Simulation summary

Q: What does r²SCAN molecular dynamics give for the recoil ejection of Mo from the surface of (110) surface of molybdenum, initially bare, with 21.5 hydrogen atoms added per square nanometer (kick along the outward normal to Mo, 10 Mo-Mo and 4 Mo-H bonds to the surface, 1.17 Å below the highest atom, 0.84 nm² cell at 0 K, one trajectory at 10.13 eV recoil)?
A: The molybdenum height increase Δh at 112.48 fs is 3.51 Å, the molybdenum height increase Δh at 149.63 fs is 4.01 Å and the molybdenum height increase Δh at 202.14 fs is 4.51 Å.